underdense amorphous InGaZnO₄ of density 4.75 g/cm³, In atom (bonded to 5 O and 1 H; to 6 O without the defect; 2.00 Å from the defect) at an O vacancy holding two H (charge 0; as two H on metals; the missing O was bonded to 2 In, 1 Ga and 1 Zn; nearest metals Zn at 2.0 Å, Ga at 2.4 Å, In at 2.5 Å, In at 2.5 Å and Ga at 3.3 Å) by r2SCAN meta-GGA (remark: not checked against measurements; a learned potential made the glass; with the core hole its sign may differ) -> In 1s binding energy shift without final-state effects, relative to the In average in the defect-free film -0.08 eV, In 1s binding energy shift in the initial-state approximation, relative to the same atom without the defect 0.13 eV